DFT results

ruthenium substituted for nickel at the (110) twin boundary in MnP-structured NiSi, substitutional at a Ni site 2.9 Å from the GB plane, one solute per 0.68 nm²; r2SCAN (remark: not checked against measurements); ΔE_seg from a substitutional site in bulk NiSi (negative = attractive): 0.13 eV
m-HfO2 (-101) slab in vacuum (P21/c, 8 cation layers), clean surface, 2×1 supercell; r2SCAN+rVV10 (remark: the same calculation in HSE06 missed its lab check; the k-mesh can miss a band edge); bulk-referenced ionization potential (average of the two surfaces): 7.04 eV